Within r2SCAN, orthorhombic WCoSi (Pnma) is found to have a density of 12.13 g/cm³, an energy above competing phases of 85 meV/atom, a cohesive energy of 6.09 eV/atom and a states at Fermi level of 0.47 per eV per atom.